Q: What does PBEsol+D3(BJ)-ATM give for SrCaRu2O6 (P4/mmm) (at 8 GPa)?
A: The DOS spin polarization near EF is 9.24 %.

Task: estimate the DFT-PBEsol result for VWN₂ (P4/mmm, tetragonal) (cell parameters taken from ZrVN₂) (remark: doubtful).
Answer: DOS spin polarization near EF 24.37 % and max. atomic spin moment ms 1.126 μB

Task: estimate the DFT-PBEsol result for CeC3O6H3 (R3m) (+2% biaxial strain in the (0001) plane, other dimensions held).
Answer: DOS spin polarization near EF 93.59 %, max. atomic spin moment ms 0.966 μB, strain energy per atom 3.712 meV per atom and average in-plane stress (σxx + σyy)/2 (tensile > 0) 3.386 GPa

Q: What does DFT-PBEsol give for Ba2RuSnO6 (P4/mmm) (+1% biaxial strain in the (001) plane) (remark: doubtful)?
A: The DOS spin polarization near EF is 2.42 % and the max. atomic spin moment ms is 0.819 μB.

Q: What does DFT-PBE give for CuAu₂Pd₂Co (Pm, monoclinic) (under biaxial strain of +1% in the (001) plane)?
A: The DOS spin polarization near EF is -58.97 %, the max. atomic spin moment ms is 1.980 μB, the strain energy per atom is 2.192 meV per atom and the average in-plane stress (σxx + σyy)/2 (tensile > 0) is 2.337 GPa.

Task: estimate the DFT-PBE result for cubic Laves phase Co₂Ti (remark: doubtful).
Answer: DOS spin polarization near EF -35.94 %

Q: What does DFT-PBE give for MnSc₂S₄Cl₂ (I4/mmm, tetragonal) (under +0.75% shear between [110] and [001]) (remark: doubtful: the average over energy may be far from the value at the Fermi level itself, and can even change the other way)?
A: The DOS spin polarization near EF is 93.81 %.

Q: What does vdW-DF-cx give for KLaRu2S6 (P4/mmm) (remark: doubtful)?
A: The DOS spin polarization near EF is 6.32 % and the max. atomic spin moment ms is 0.690 μB.

Q: What does DFT-PBE give for Li2Fe3TeO8 (P63mc) (at 4.5 GPa)?
A: The DOS spin polarization near EF is -29.35 %.

Q: What does DFT-PBE give for CaLaMn2O6 (Fm-3m) (remark: doubtful)?
A: The DOS spin polarization near EF is 58.55 %.

In experiments on PtMnSb (half-Heusler, F-43m), the ordered moment is 4.02 μB (for Mn, spin moment only, XMCD sum rules).
Q: What does DFT (LDA) give for PtMnSb (P4₂/mmc, tetragonal)?
A: The DOS spin polarization near EF is -24.70 % and the max. atomic spin moment ms is 4.105 μB.

Q: What does DFT-PBEsol give for Fe4Co (Fmmm) (+2% biaxial strain in the (001) plane)?
A: The DOS spin polarization near EF is -0.10 %, the max. atomic spin moment ms is 2.527 μB and the average in-plane stress (σxx + σyy)/2 (tensile > 0) is 6.323 GPa.

Q: What does PBE+U give for V₂NbO₆ (P3̄m1, trigonal)?
A: The DOS spin polarization near EF is 98.09 % and the max. atomic spin moment ms is 1.688 μB.

Task: estimate the rev-vdW-DF2 result for β-H₂CoO₂ (under biaxial strain of -0.5% in the (0001) plane).
Answer: DOS spin polarization near EF -99.88 %, max. atomic spin moment ms 2.610 μB, strain energy per atom 0.110 meV per atom and average in-plane stress (σxx + σyy)/2 (tensile > 0) -0.818 GPa

Task: estimate the DFT-r2SCAN result for FeRuBi₂O₆ (R3, rhombohedral).
Answer: DOS spin polarization near EF 1.57 % and max. atomic spin moment ms 3.925 μB

Task: estimate the RPBE result for RuTiSr₂O₆ (P4/mmm, tetragonal) (remark: doubtful).
Answer: DOS spin polarization near EF 14.60 % and max. atomic spin moment ms 0.240 μB